Task: estimate the DFT-PBEsol result for a Zr substitutional on Pt (Zr_{Pt}) in L12 TiPt3 [Pm-3m] (doped with 16.7% zirconium).
Answer: density of electronic states g(E) within roughly 0.4 eV on either side of the Fermi level 0.725 states/eV per atom

Q: What does DFT-r2SCAN give for a neutral Cu-on-Al antisite (Cu_{Al}) (site 5 of 5) in Ag2Cu5Al5 [P3m1] (cell size N_atoms = 48)?
A: The density of electronic states g(E) within roughly 0.4 eV on either side of the Fermi level is 0.300 states/eV per atom.

Task: estimate the DFT-r2SCAN result for a neutral N vacancy (next to 3 Nb and 3 V) in Nb3V2N5 [P-6m2] (40-atom cell).
Answer: density of electronic states g(E) within roughly 0.4 eV on either side of the Fermi level 0.277 states/eV per atom

Task: estimate the GAM result for a Pt substitutional on Ni (Pt_{Ni}) (site 2 of 3) in Ti4RuNi3 [P4/mmm] (1 of 12 replaced).
Answer: density of electronic states g(E) within roughly 0.4 eV on either side of the Fermi level 1.281 states/eV per atom

Q: What does rVV10 give for a neutral Ta self-interstitial (Ta_{i}) in HfZrTaS6 [P312] (cell size N_atoms = 27)?
A: The density of electronic states g(E) within roughly 0.4 eV on either side of the Fermi level is 0.372 states/eV per atom.

Task: estimate the AM05 result for a Hf substitutional on Zr (Hf_{Zr}) in Zr2S [P6_3/mmc] (1 of 16 replaced).
Answer: density of electronic states g(E) within roughly 0.4 eV on either side of the Fermi level 0.578 states/eV per atom

Task: estimate the r2SCAN+rVV10 result for Pt substituting for Pd in Ca2PdCuP2 [P-6m2] (1 in 4) (remark: doubtful).
Answer: density of electronic states g(E) within roughly 0.4 eV on either side of the Fermi level 0.253 states/eV per atom

Task: estimate the r2SCAN+SOC result for Sr2CaAu2 [P4/mbm].
Answer: density of electronic states g(E) within roughly 0.4 eV on either side of the Fermi level 0.590 states/eV per atom

Q: What does r2SCAN+rVV10+SOC give for Pt substituting for Pd in PdTe2 [P-3m1] (1 in 9)?
A: The density of electronic states g(E) within roughly 0.4 eV on either side of the Fermi level is 0.446 states/eV per atom.

Task: estimate the HSE03 result for Sn substituting for Pd in VPd3 [Pm-3m] (1 in 24) (remark: not the ground state).
Answer: density of electronic states g(E) within roughly 0.4 eV on either side of the Fermi level 0.295 states/eV per atom, spin polarization ratio near the Fermi energy 28.64 % and largest local magnetic moment (spin contribution) 2.051 Bohr magnetons

Q: What does DFT-PBEsol give for a Cd substitutional on In (Cd_{In}) in AuAg2In [I-4m2] (1 of 8 replaced)?
A: The density of electronic states g(E) within roughly 0.4 eV on either side of the Fermi level is 0.302 states/eV per atom.

Q: What does MGGAC give for a neutral Sc-on-Ga antisite (Sc_{Ga}) in Sc3Rh2PdGa3 [P31m] (cell size N_atoms = 27)?
A: The density of electronic states g(E) within roughly 0.4 eV on either side of the Fermi level is 0.604 states/eV per atom.

Q: What does DFT-PBEsol give for Sr2Pd2Au2As2BiSb [Imma]?
A: The density of electronic states g(E) within roughly 0.4 eV on either side of the Fermi level is 0.407 states/eV per atom and the excess enthalpy over a mechanical mixture of P4/nmm SrPdAuAsSb and P4/nmm SrPdAuAsBi is -3.817 meV/atom.

Q: What does OFR2 give for ScTiNi2 [P4/mmm]?
A: The density of electronic states g(E) within roughly 0.4 eV on either side of the Fermi level is 0.907 states/eV per atom.

Task: estimate the DFT-PBEsol result for a neutral C interstitial in Sc5SbTe4 [I4/m] (30-atom cell).
Answer: density of electronic states g(E) within roughly 0.4 eV on either side of the Fermi level 0.568 states/eV per atom

Task: estimate the DFT-PBEsol result for Ir7NiSn2Ge2 [Cm].
Answer: density of electronic states g(E) within roughly 0.4 eV on either side of the Fermi level 0.660 states/eV per atom and excess enthalpy over a mechanical mixture of C2/m Ir7NiGe4 and C2/m Ir7NiSn4 7.216 meV/atom

Task: estimate the DFT-HSE06 result for an In substitutional on Ni (In_{Ni}) in CuAl2-type Ta2Ni (1 of 8 replaced).
Answer: density of electronic states g(E) within roughly 0.4 eV on either side of the Fermi level 0.651 states/eV per atom

Q: What does DFT-r2SCAN give for La2Pt3NiSi4 [C222]?
A: The density of electronic states g(E) within roughly 0.4 eV on either side of the Fermi level is 0.508 states/eV per atom.

Task: estimate the DFT-PBEsol result for a Te substitutional on P (Te_{P}) in Ga3N2P [Imm2] (1 of 5 replaced).
Answer: density of electronic states g(E) within roughly 0.4 eV on either side of the Fermi level 0.104 states/eV per atom

Task: estimate the DFT-PBEsol result for a neutral Ga monovacancy (V_{Ga}) (next to 6 Cu) in Hf2NiCu3Ga2 [P3m1] (cell size N_atoms = 32).
Answer: density of electronic states g(E) within roughly 0.4 eV on either side of the Fermi level 0.492 states/eV per atom

Q: What does DFT-r2SCAN give for K2OsRuO6 [R-3m] (remark: doubtful)?
A: The density of electronic states g(E) within roughly 0.4 eV on either side of the Fermi level is 0.283 states/eV per atom and the largest local magnetic moment (spin contribution) is 1.306 Bohr magnetons.

Task: estimate the AM05 result for a neutral Au-on-Cu antisite (next to 2 Ag, 3 Au, 2 Cu and 3 Sn) in AgAu3Cu2Sn2 [Pm] (32-atom cell).
Answer: density of electronic states g(E) within roughly 0.4 eV on either side of the Fermi level 0.324 states/eV per atom

Task: estimate the DFT (LDA) result for Cu15In4 [P4/mmm].
Answer: density of electronic states g(E) within roughly 0.4 eV on either side of the Fermi level 0.303 states/eV per atom

Q: What does vdW-DF-cx give for an Al substitutional on W (Al_{W}) in W2B [I4/mcm] (1 of 16 replaced)?
A: The density of electronic states g(E) within roughly 0.4 eV on either side of the Fermi level is 0.483 states/eV per atom.